Calculated properties

## α-quartz SiO2(0001) with a bare, siloxane-reconstructed surface, etch step (*O)SiF3 + H2O(g) → *OH + SiF3(OH)(g) (H2O breaking the last Si-O back bond; once the site has reacted with 3 HF), lateral cell size: 1.44 nm²
r²SCAN+rVV10 results
remark: charges from the smooth valence density
partial charge (Bader) on the reacting silicon at the transition state: 3.29 e
partial charge (Bader) on the reacting hydrogen at the transition state: 0.68 e